compound, case, theory, remark, result
single Ni adatom at an A step (with a square microfacet) of Pt(111), -, transition-state theory on RPBE with PBEsol's prefactor, "the same calculation in r2SCAN+rVV10 missed its lab check on barriers; the prefactor is assumed, and may be tenfold off", rate per path of descending the step by exchange (25 °C) 1e+06 s⁻¹; rate per path of descending the step by exchange (100 °C) 2.1e+07 s⁻¹; rate per path of descending the step by exchange (250 °C) 6.2e+08 s⁻¹; rate per path of descending the step by exchange (400 °C) 4.1e+09 s⁻¹
transition state for diffusion of Cl into the Al-terminated γ-TiAl(110) surface, "indices of the four-atom cell, 1.5 Cl atoms/nm², between its most stable site up to 2.15 Å deep and that 2.15 to 5 Å deep", rev-vdW-DF2, the saddle leads to a state with a displaced host atom, largest displacement of a host atom 0.82 Å; strain energy of the host lattice 3.22 eV